DFT results

SnMnF6 (Fm-3m)
functional: r²SCAN+U
formation energy: -2.84 eV per atom

V4CsSb12 (Im-3), double counting: fixed, kelvin: 600
functional: PBEsol+DMFT at 600 K with a fixed double counting, paramagnetic
DMFT gap in the paramagnetic phase: 0.0 eV
maximum single-axis long-lived local moment of the paramagnetic phase from DMFT: 2.6 μB
largest single-axis instantaneous local moment from dynamical mean-field theory: 3.00 μB

CuAuSe4 (P21/m)
functional: DFT-r2SCAN
theoretical density: 7.06 g/cm3
energy relative to the most stable decomposition products: -6 meV/atom
cohesive energy (E_coh): 3.02 eV per atom

Mn2(SO4)3 (manganic sulfate) (P-1)
functional: DFT-r2SCAN
theoretical density: 3.05 g/cm3
energy relative to the most stable decomposition products: -99 meV/atom
cohesive energy (E_coh): 4.51 eV per atom
experiment: Mn2(SO4)3 (hexagonal, R-3): density 3.24 g/cm³

Sn3TlSrCs3 (Cc)
functional: DFT-HSE06
calculated energy gap: 0.85 eV

Ga5Na6As5O3 (R3m)
functional: DFT-HSE06
calculated energy gap: 1.31 eV

BaCaAu2Ge2 (P-3m1)
functional: DFT-PBE
formation energy: -0.68 eV per atom

MoMgLi7O6F3 (P312)
functional: DFT-r2SCAN
formation energy: -2.64 eV per atom

Cu3TiCl6 (P31m), bands: r2scan
functional: constrained RPA (on r²SCAN's bands without spin)
Hubbard parameter U of the frontier d bands in the constrained random-phase approximation: 3.4 eV
cRPA Hund's coupling J for the frontier d bands: 0.38 eV
cRPA U/W ratio of the frontier d bands: 8.09
energy needed to transfer an electron from one ion to another, normalized by its orbitals' broadening from hopping: 6.88

ζ-Ta4C3
functional: DFT-PBE
formation energy: -0.63 eV per atom

Cd3Mn2O5 (C2/m), start: HSE06
functional: G0W0 from HSE06
bandgap from single-shot GW on top of HSE06: 1.46 eV
G0W0/HSE06 lowest spin-allowed direct bandgap: 1.63 eV
spin splitting of the conduction band edge (HSE06+G0W0): 0.00 eV
VBM spin splitting (G0W0, HSE06 starting point): 0.00 eV

Sr2AsF (Pmmn)
functional: DFT-r2SCAN
mean atomic volume: 28.6 Å³/atom

Ga5ZnHf2 (P4/mmm)
functional: DFT-PBE
calculated energy gap: 0.00 eV

EuSrAs2 (P6_3/mmc)
functional: DFT-r2SCAN
maximum atomic magnetic moment μ_max: 6.76 μB
μ_0M_s: 0.00 T
unsigned degree of spin polarisation at EF: 0.0 %
energetic preference for ferromagnetism over the lowest-lying alternative ordering: -6 meV per magnetic atom

Zr3Sc2Sb4 (P6_3/mcm)
functional: DFT-r2SCAN
theoretical density: 7.01 g/cm3
cohesive energy (E_coh): 4.73 eV per atom
density of states at the Fermi level: 0.54 per eV per atom

tetragonal zirconium oxysulfide
functional: DFT-r2SCAN
theoretical density: 5.60 g/cm3
energy relative to the most stable decomposition products: 29 meV/atom
cohesive energy (E_coh): 6.60 eV per atom
experiment: ZrOS (cubic, P213): density 4.87 g/cm³

P2SeS2 (P4_32_12)
functional: DFT-r2SCAN
magnetic moment per atom: 0.00 μ_B/atom

V5Al3O12 (P1)
functional: r²SCAN+U
mean atomic volume: 9.6 Å³/atom

SnTc2Zr (Fm-3m)
functional: DFT-r2SCAN
mean atomic volume: 17.3 Å³/atom

AlSiTe3 (R-3)
functional: HSE06+D3
formation energy: -0.34 eV per atom

LuCs2Br5 (Pnma)
functional: HSEsol
calculated energy gap: 5.31 eV

RhScF6 (R-3)
functional: DFT-r2SCAN
formation energy: -3.01 eV per atom

Th2AsTeCl3 (Cmcm)
functional: r²SCAN+rVV10
magnetic moment per atom: 0.00 μ_B/atom

Mn2TlF5 (Cmmm)
functional: r²SCAN+U
magnetic moment per atom: 0.00 μ_B/atom